DFT results

PdFeP (space group P4/nmm); r2SCAN+rVV10; calculated bandgap 0.00 eV
BeCu (space group Pm-3m); LDA; calculated bandgap 0.00 eV
Ni2RhTa (space group P4/mmm); r²SCAN; calculated bandgap 0.00 eV
Mo2AgCu3Te8 (space group F222); HSE06; calculated bandgap 0.57 eV
Ga3InTlMg3 (space group C2); r²SCAN; calculated bandgap 0.00 eV
ZrTe2 (space group R-3m), isolated sheet, 2-layer; HSEsol+SOC; calculated bandgap 0.00 eV
CoCuK2H6 (space group P-3m1), (11-20) slab, 5.6 Å thick; HSE06; calculated bandgap 2.42 eV
WNb (space group Fd-3m), (111) slab, 18.5 Å thick; HISS; calculated bandgap 0.00 eV
Y2Sc4InGaC2 (space group I4/mmm); HSEsol; calculated bandgap 0.00 eV
Ir5Fe (space group Cm); OFR2; calculated bandgap 0.00 eV
CoPS (space group P21/c), (010) slab, 13.4 Å thick; GGA-PBEsol; calculated bandgap 0.00 eV; vs measured: bulk CoPS (pyrite-type derivative, tetragonal): band gap = 0.4 eV (298 K)
Y2PtAl (space group P4/mmm), (110) surface, 10.0 Å film; GGA-PBEsol; calculated bandgap 0.00 eV
ZnCd2SeTe2 (space group Cmc21), (010) slab, 7.6 Å thick; HSE06; calculated bandgap 2.26 eV
Al2Ni2Co (space group I4/mmm), (001) slab, 14.4 Å thick; LDA; calculated bandgap 0.00 eV
Cu2Tl2GeTe4 (space group Fmm2), (110) slab, 16.5 Å thick; HISS; calculated bandgap 1.33 eV
CuSrGe (space group P-6m2); r2SCAN+D3(BJ)+SOC; calculated bandgap 0.00 eV